DFT results

Within PET-OMAD-S (machine-learned potential), a 2H-CuGaO2(11-20) slab (4.5 Å slab) is found to have a surface energy of 1.12 J/m2.
a hexagonal MgCdZnTe3(10-10) slab [P6_3mc] (11.6 Å slab) was studied in PBEsol, where its surface energy equals 0.26 J/m2.
Within PBEsol, the (11-20) surface of GaAlBi2 [P3m1] (4.5 Å film) is found to have a surface energy of 0.37 J/m2.
a rhombohedral CdIn4As4S(11-20) slab [R3m] (8.7 Å slab) was studied in PBE+D3(BJ) (remark: doubtful: it includes the strain energy of another functional's geometry), where its surface energy equals 0.59 J/m2.
Within PET-OMat-S (machine-learned potential), a tetragonal LiFeP(100) slab [P4/nmm] (5.5 Å slab) is found to have a surface energy of 1.50 J/m2.
Within PET-OMat-S (machine-learned potential), the (100) surface of LaNiGa2 [Cmmm] (8.5 Å film) is found to have a surface energy of 1.00 J/m2.
a trigonal ordered Hf0.5Ti0.5N(10-10) slab [P-3m1] (7.9 Å slab) was studied in LDA (remark: doubtful: it includes the strain energy of another functional's geometry), where its surface energy equals 2.06 J/m2.
The (010) surface of ZnAs [Pbca] (11.0 Å film) was studied in vdW-DF2 (remark: doubtful: it includes the strain energy of another functional's geometry), where its surface energy equals 0.55 J/m2.
Within PBE, a rhombohedral CoMn(10-10) slab [R-3m] (5.6 Å slab) (remark: doubtful: it includes the strain energy of another functional's geometry) is found to have a surface energy of 3.24 J/m2.
Within PBEsol, a monoclinic MgPb4SnS6(110) slab [P2/m] (7.2 Å slab) (remark: doubtful: it includes the strain energy of another functional's geometry) is found to have a surface energy of 0.43 J/m2.
Within PBE, the (010) surface of PtNiGeSi [Pmc21] (17.9 Å film) is found to have a surface energy of 1.72 J/m2.
Within PBE, the (100) surface of CoAgIr [Imm2] (6.7 Å film) (remark: doubtful: it includes the strain energy of another functional's geometry) is found to have a surface energy of 2.18 J/m2.
Within PBEsol, the (100) surface of Au3In [Pmmn] (7.1 Å film) is found to have a surface energy of 0.85 J/m2.
a monoclinic InAl6(100) slab [C2/m] (4.7 Å slab) was studied in PBE (remark: doubtful: it includes the strain energy of another functional's geometry), where its surface energy equals 0.77 J/m2.
a monoclinic Na3HF2(100) slab [C2/m] (10.0 Å slab) was studied in SevenNet-l3i5 (machine-learned potential), where its surface energy equals 0.54 J/m2.
a B2 CsH(110) slab (5.4 Å slab) was studied in PBEsol (remark: doubtful: it includes the strain energy of another functional's geometry), where its surface energy equals 0.17 J/m2.
an orthorhombic Ni2PI(100) slab [Pmn2_1] (5.2 Å slab) was studied in MACE-MPA-0 (machine-learned potential), where its surface energy equals 0.20 J/m2.
a L12 Fe3Ge(111) slab (8.4 Å slab) was studied in r2SCAN (remark: doubtful: it includes the strain energy of another functional's geometry), where its surface energy equals 1.75 J/m2.
The (11-20) surface of Ga2PAs [P3m1] (3.9 Å film) was studied in PET-OMAD-S (machine-learned potential), where its surface energy equals 0.60 J/m2.
a tetragonal NbP(110) slab [I4_1md] (3.5 Å slab) was studied in LDA (remark: doubtful: it includes the strain energy of another functional's geometry), where its surface energy equals 2.51 J/m2.
Within LDA, a trigonal InGaAlP3(11-20) slab [P3m1] (5.9 Å slab) (remark: doubtful: it includes the strain energy of another functional's geometry) is found to have a surface energy of 0.96 J/m2.
a scrutinyite-type SnO2(001) slab (5.2 Å slab) was studied in r2SCAN, where its surface energy equals 1.57 J/m2.
a hcp Ag(10-10) slab (12.3 Å slab) was studied in WC (remark: doubtful: it includes the strain energy of another functional's geometry), where its surface energy equals 1.02 J/m2. Measurements on Ag (Fm-3m) find a mean surface energy of 1.13 J/m².
Within PBE, a tetragonal SrSnN2(100) slab [P4/nmm] (6.0 Å slab) is found to have a surface energy of 0.86 J/m2.